First-principles data

DFT-r2SCAN run on WPtAl in P4/nmm finished: density of states within about 0.4 eV of the Fermi energy = 0.421 states/eV per atom
DFT (LDA) run on B82-Zr2Al in P63/mmc finished: density of states within about 0.4 eV of the Fermi energy = 0.927 states/eV per atom
rMS-RPBEl run on InMg2Rh3 in P4/mmm, #123 finished: density of states within about 0.4 eV of the Fermi energy = 0.460 states/eV per atom
DFT-HSE06 run on YCaSeS in P4/mmm, #123, superlattice, 3/3 stacking finished: density of states within about 0.4 eV of the Fermi energy = 0.266 states/eV per atom
DFT-PBEsol run on Al3Zr2 in Fdd2, #43 finished: density of states within about 0.4 eV of the Fermi energy = 0.592 states/eV per atom
DFT-HSE06 run on PbSnTe2 in P-3m1, #164, superlattice, 3/3 stacking finished: density of states within about 0.4 eV of the Fermi energy = 0.105 states/eV per atom
DFT-HSE06 run on Ni2YSiGe in P4/nmm, #129, superlattice, 1/1 stacking finished: density of states within about 0.4 eV of the Fermi energy = 0.388 states/eV per atom
DFT-r2SCAN run on AuPtAg4 in P-3m1, #164, superlattice, 3/3 stacking finished: density of states within about 0.4 eV of the Fermi energy = 0.297 states/eV per atom
DFT-r2SCAN run on ZnSc2S in Cmcm, #63 finished: density of states within about 0.4 eV of the Fermi energy = 0.571 states/eV per atom
PBEsol+SOC run on AuB2 in P6/mmm, #191 finished: density of states within about 0.4 eV of the Fermi energy = 0.342 states/eV per atom
DFT-HSE06 run on NaPoS2 in I41/amd, #141 finished: density of states within about 0.4 eV of the Fermi energy = 0.178 states/eV per atom
r2SCAN-L run on AlZrHf in C2/m, #12, superlattice, 2/2 stacking finished: density of states within about 0.4 eV of the Fermi energy = 0.852 states/eV per atom